crystal, system, theory, remark, stable charge across the gap of Ge [e]
near-interface Ge DB (three Ge back bonds) with extra Cl in GeO2/Ge(001), 0.8 Å into the Ge from interface 1, r²SCAN, one site in one model; shallow levels aren't counted; a lower structure may be missing, 0.00